## gaseous MoClF3
PBE0-D3(BJ)//ωB97X-D3(BJ) results
remark: the singlet is spin-contaminated, so the true gap may be twice this
relative energy of the singlet (triplet taken as zero): 38.9 kJ mol⁻¹